We ran DFT (r2SCAN) on GdLa15O24 (space group #5) and found that its net magnetization is 0.11 T.

When Ac2CeRb3Se6 (space group #12) is calculated with r2SCAN+rVV10, the opposite-spin valence band edge below the VBM is 1.51 eV and the width of the fully spin-polarized energy window above the CBM is 0.17 eV.

When Sr2Zn3Al (space group Fmmm) is calculated with DFT (r2SCAN), the average Bader charge of Sr is 1.35 e, the average Bader charge of Zn is -0.83 e and the average Bader charge of Al is -0.20 e.

We ran DFT (r2SCAN) on MgSc (space group #129) and found that its product of resistivity and electron mean free path along the least favourable axis is 38.5 ×10⁻¹⁶ Ω m² and its transport spin polarization is -14 %.

When GaMg2Ge (space group #38) is calculated with DFT (r2SCAN), the average Bader charge of Mg is 1.57 e, the average Bader charge of Ga is -1.32 e and the average Bader charge of Ge is -1.82 e.

When CuBa2O2F2 (space group #139) is calculated with DFT (r2SCAN), the hole effective mass in the ab plane is 0.35 m_0.

We ran DFT (r2SCAN) on Ga17Zn11Ag (space group #8) and found that its product of resistivity and electron mean free path along the least favourable axis is 18.1 ×10⁻¹⁶ Ω m².

When Ca2HfTaN4 (space group P2/m) is calculated with DFT (r2SCAN), the enthalpy of formation is -1.63 eV/atom.

When SrPdPtIn2 (space group P4/nmm) is calculated with DFT (r2SCAN), the average Bader charge of Sr is 1.45 e, the average Bader charge of Pd is -0.82 e, the average Bader charge of Pt is -1.45 e and the average Bader charge of In is 0.41 e.

We ran r2SCAN+rVV10 on SmNa3Br6 (space group #148) and found that its average Bader volume per Na atom is 9.7 Å³, its average Bader volume per Sm atom is 18.1 Å³ and its average Bader volume per Br atom is 42.9 Å³.

We ran DFT (r2SCAN) on PtIrMo (space group #44) and found that its real part of the dielectric function at 633 nm is 2.5 and its Im(ε) at 633 nm is 47.

We ran DFT (r2SCAN) on Na2CuV2O4F6·2H2O (space group #14) and found that its net magnetization is 0.054 T.

When La2PBr2 (space group #164) is calculated with r2SCAN+rVV10, the average Bader charge of La is 1.69 e, the average Bader charge of P is -1.89 e and the average Bader charge of Br is -0.74 e.

When Fe5Hf2GeB2 (space group #127) is calculated with DFT (r2SCAN), the EFG tensor eigenvalue V_zz for Hf is 15.0 ×10²¹ V/m², the asymmetry parameter of the electric field gradient at Hf is 0.63, the absolute value of eQV_zz/h at the hafnium nucleus is 1226 MHz, the Hf NQR frequency ν_NQR (highest line) is 252 MHz, the EFG tensor eigenvalue V_zz for Ge is 4.52 ×10²¹ V/m² and the asymmetry parameter of the electric field gradient at Ge is 0.84.

When Y5NbN6 (space group C2/m) is calculated with DFT (r2SCAN), the 4d-projected electron count per Y site in the occupied bands is 1.5, the occupied Y 4d band centre relative to E_F is -3.77 eV, the 4d-projected electron count per Nb site in the occupied bands is 3.1, the occupied Nb 4d band centre relative to E_F is -4.14 eV, the 2p-projected electron count per N site in the occupied bands is 4.1 and the occupied N 2p band centre relative to E_F is -3.90 eV.

We ran r2SCAN+rVV10 on PdNF (space group P-1) and found that its optical absorption per unit volume of a small spherical particle in water between 400 and 700 nm is 8.0 μm²/μm³ and its optical absorption per unit volume of a small spherical particle in water between 700 and 1350 nm is 6.0 μm²/μm³.

We ran DFT (r2SCAN) on Mn4Hf3P4 (space group #71) and found that its volume dependence of the magnetic moment, ∂ln m/∂ln V is 2.10 and its bulk modulus B is 134 GPa.

We ran r2SCAN+rVV10 on BeTe (space group #166) and found that its hole effective mass in the ab plane is 0.36 m_0 and its hole effective mass along c is 4.4 m_0.

We ran DFT (r2SCAN) on Rb2Bi(ClO4)5 (space group P-1) and found that its 3p-projected electron count per Cl site in the occupied bands is 1.4, its centre of gravity of the occupied Cl 3p states with respect to the top of the valence band is -7.16 eV, its 2p-projected electron count per O site in the occupied bands is 4.7 and its centre of gravity of the occupied O 2p states with respect to the top of the valence band is -2.70 eV.

We ran r2SCAN+rVV10 on C15H10F2O (space group #2) and found that its 2p-projected electron count per C site in the occupied bands is 2.8, its centre of gravity of the occupied C 2p states with respect to the top of the valence band is -4.88 eV, its 1s-projected electron count per H site in the occupied bands is 0.7, its centre of gravity of the occupied H 1s states with respect to the top of the valence band is -5.86 eV, its 2p-projected electron count per O site in the occupied bands is 4.6 and its centre of gravity of the occupied O 2p states with respect to the top of the valence band is -3.00 eV.

We ran DFT (r2SCAN) on AlGaIrCo (space group #216) and found that its enthalpy of formation is -0.58 eV/atom.

We ran r2SCAN+rVV10 on AgCuHgGeSe4 (space group I-4) and found that its elastic constant C11 is 78.3 GPa, its elastic constant C12 is 55.6 GPa, its elastic constant C13 is 53.2 GPa, its elastic constant C33 is 68.2 GPa, its elastic constant C44 is 23.7 GPa and its elastic constant C66 is 25.7 GPa.

We ran DFT (r2SCAN) on ordered Cd0.5Zn0.5O (space group #33) and found that its elastic shear modulus is 26.9 GPa, its elastic modulus (E) is 75.4 GPa, its Poisson's coefficient ν is 0.40, its density ρ is 6.29 g/cm3, its bulk modulus B is 127 GPa and its universal anisotropy index A^U is 0.05.

When Ga2CrNb3C2 (space group #156) is calculated with DFT (r2SCAN), the imaginary dielectric function ε_2 (interband only) at 3 eV is 18 and the imaginary dielectric function ε_2 (interband only) at 5 eV is 14.

When C14 Co2Mg (space group #194) is calculated with DFT (r2SCAN), the avg. Im ε_inter for λ from 800 to 2500 nm is 34.

We ran DFT (r2SCAN) on Ga8Ag3Er3 (space group #71) and found that its average Bader charge of Er is 1.55 e, its average Bader charge of Ag is -0.44 e and its average Bader charge of Ga is -0.41 e.

We ran DFT (r2SCAN) on Cu6InAl6 (space group Immm) and found that its enthalpy of formation is -0.12 eV/atom.

We ran r2SCAN+rVV10 on La5Sb4S (space group Immm) and found that its EFG tensor eigenvalue V_zz for S is -1.31 ×10²¹ V/m², its asymmetry parameter of the electric field gradient at S is 0.32, its absolute value of eQV_zz/h at the sulfur nucleus is 2.20 MHz and its S NQR frequency ν_NQR (highest line) is 1.12 MHz.

We ran r2SCAN+rVV10 on BiPr2N (space group #129) and found that its product of resistivity and electron mean free path along the least favourable axis is 113 ×10⁻¹⁶ Ω m².

We ran r2SCAN+rVV10 on Sr2ZnSe3 (space group Pnma) and found that its energy spacing of the two uppermost valence bands is 0.00 eV.

When V2ZrSr3O9 (space group #5) is calculated with r2SCAN+U shifted to the HSE06 gap, the long-wavelength refractive index is 2.21, the ion-clamped dielectric constant is 4.91, the optical constant n at 589 nm is 2.35, the birefringence in the long-wavelength limit is 0.067, the Δn at 589 nm is 0.095 and the direct optical absorption onset E_onset at 1 μm⁻¹ is 2.93 eV.

When Pu3PbRb3Se8 (space group #166) is calculated with r2SCAN+rVV10, the volume is 32.9 Å³/atom.